Formula; Case; Functional; Conduction-band effective mass [m₀]
α-Al4SiC4; -2% isotropic strain within the (0001) plane; r2SCAN; 0.33